Formula; Case; Theory; Remark; Difference in gas-referenced transition-state energy between the covered and clean surfaces (covered − clean) [eV]
reaction Ru(CH2CHCHCH2)(PhEt)* → Ru(CH2CHCHCH)(PhEt)* + H* on Ru(10-15) precovered with 11.8 H per nm²; 1.69 nm² cell, PhEt: ethylbenzene; RPBE//rev-vdW-DF2; "the barrier may be too low, as DFT didn't follow the whole path; it binds differently on the clean surface"; 1.61
reaction MoH2Cp2* → MoH2(cyclo[CCHCHCHCH])(Cp)* + H* on Mo(321) precovered with 1.8 (Cp) per nm²; 1.67 nm² cell; optB88-vdW//rev-vdW-DF2; the same calculation in rev-vdW-DF2 missed its lab check on clean surfaces' barriers; 1.32
reaction HCl* → Cl* + H* on Ni-terminated δ-Ni2Si(100) (axes b < a < c) precovered with 2.9 PF3 per nm²; 1.05 nm² cell; rev-vdW-DF2; "this method missed its lab check on clean surfaces' barriers; the clean surface's value is doubtful"; 0.01
elementary step SiH₃Cl* → SiH₂Cl* + H* on CoSi₂(111) (Si termination) with 1,4-diisopropyl-1,4-diazabutadiene pre-adsorbed at 0.7 per nm²; 1.49 nm² cell, iPr-dad: 1,4-diisopropyl-1,4-diazabutadiene; RPBE//rev-vdW-DF2; "the saddle is mainly another motion than the bond's breaking; the clean surface's cell may differ in width; DFT didn't follow the whole path; the clean surface's value is doubtful"; 0.00